Simulation summary

[r²SCAN] LaNiIr2 in R-3m, no. 166: Ni–Ir nearest-neighbor distance = 2.51 Å, La–Ir nearest-neighbor distance = 3.08 Å, La–Ni nearest-neighbor distance = 3.09 Å
[r²SCAN] Ag3ZnIn8 in Pm-3m, no. 221: elastic modulus c11 = 68.0 GPa, elastic modulus c12 = 45.3 GPa, elastic modulus c44 = 21.7 GPa
[r²SCAN+rVV10] Sr2IBrF2 in P4mm, no. 99: conduction-band effective mass = 0.52 m_0
[r²SCAN+rVV10] Cs2Zn5(HPO4)6·4H2O in P-1, no. 2: E(VB) − E(VB−1) = 0.01 eV